First-principles data

We ran DFT (r2SCAN) on substitutional Nb on the Ti site in amorphous TiB2 (site-averaged) (remark: a learned potential made the glass) and found that its Bader effective charge of Nb, positive for electron loss is 1.18 e, its Bader atomic volume of Nb is 13.2 Å3, its magnetic moment of the niobium atom, m(Nb) is 0 μB and its first-neighbour distance of the Nb atom is 2.29 angstrom. We ran DFT (r2SCAN) on Nb on Ni's site in amorphous Ni50Ta50 (mean over sites) (remark: a learned potential made the glass) and found that its Bader effective charge of Nb, positive for electron loss is 0.52 e, its Bader atomic volume of Nb is 15.0 Å3, its magnetic moment of the niobium atom, m(Nb) is 0 μB and its first-neighbour distance of the Nb atom is 2.43 angstrom. When migration of the Nb interstitial in ZrSi2 (Cmcm) (axis convention c < a < b) is calculated with DFT (r2SCAN), the QTAIM (Bader) net atomic charge of Nb at the saddle point is 0.49 e, the magnetic moment of Nb at the transition state is 0 μB, the transition-state relaxation volume is 22.2 Å3, the minimum Nb-Si distance at the transition state is 2.46 angstrom and the minimum Nb-Zr distance at the transition state is 2.75 angstrom. When the Nb_Ru defect in Ru2Al3 (I4/mmm) is calculated with DFT (r2SCAN), the QTAIM atomic charge q(Nb) is 0.46 e, the Nb site moment, m(Nb) is 0 μB, the Ω_rel is 8.5 Å3, the minimum Nb-Ru distance is 2.49 angstrom and the minimum Nb-Al distance is 2.72 angstrom.